Calculated properties

Calculations on orthorhombic Pd2B [Pnnm] (-1% uniaxial strain along [001]) with r2SCAN yield a DOS within ~0.2 eV of EF of 0.255 states/eV per atom, an energy difference ΔE with respect to the unstrained lattice of 0.633 meV atom⁻¹ and an axial stress under uniaxial loading (tensile positive) of -1.639 GPa. With LDA, we obtain for rhombohedral SiSn [R-3m] (+0.5% uniaxial strain along [0001]) a DOS within ~0.2 eV of EF of 0.232 states/eV per atom and an average Fermi velocity of 4.682 10⁵ m/s.